Calculated properties

Q: What does r2SCAN+rVV10 give for a free-standing (0001) film of 10 cation layers cut from wurtzite (P63mc) GaN (2×2 cell, with 1 × (N³⁻ added on the positive face and N³⁻ taken off on the negative face) per 35 Å² cell) (remark: not checked against measurements)?
A: The cation-plane spacing d(7–8), numbered inwards from the face at the positive end of the polarisation is 2.590 angstrom, the cation-plane spacing d(8–9), numbered inwards from the face at the positive end of the polarisation is 2.592 angstrom and the cation-plane spacing d(9–10), numbered inwards from the face at the positive end of the polarisation is 2.589 angstrom.